Task: estimate the PET-OMat-S (machine-learned potential) result for trigonal CaGaAl2As(11-20) (space group P3m1) (film 6.3 angstroms in thickness).
Answer: surface energy 0.65 J/m2

Q: What does DFT-PBEsol give for monoclinic MnFe5(100) (space group C2/m) (film 3.4 angstroms in thickness)?
A: The net moment is 2.46 μB/atom.

Q: What does revPBE give for trigonal InBNAs (space group P3m1)?
A: The calculated band gap is 0.00 eV.

Q: What does DFT-PBE give for tetragonal In3GaTe4 (space group I-42m)?
A: The volume is 33.0 Å³/atom.

Task: estimate the SevenNet-0 (machine-learned potential) result for trigonal ScAlN2 (space group P3m1).
Answer: energy of formation -1.49 eV/atom

Task: estimate the DFT (LDA) result for P_O (next to 2 Cd and 4 Mg) in tetragonal Mg2CdZnO4 (space group P4/mmm) (1/16 substitution) (remark: doubtful: it includes the strain energy of another functional's geometry).
Answer: substitution energy 7.31 eV

Task: estimate the PW91 result for rock salt TiC(001) (film 17.2 angstroms in thickness) (remark: doubtful: it includes the strain energy of another functional's geometry).
Answer: surface energy 1.58 J/m2
As measured, TiC (Fm-3m) has a mean surface energy of 1.19 J/m² (polycrystal).

Q: What does PBE+D3(BJ) give for an atomically thin sheet of monoclinic LuVAs2Cl2 (space group Pm) (1 layer thick)?
A: The mean distance to the nearest neighbour is 2.450 Å, the height between the outermost atoms is 3.622 Å, the lattice constant a is 3.524 Å and the lattice constant b is 6.314 Å.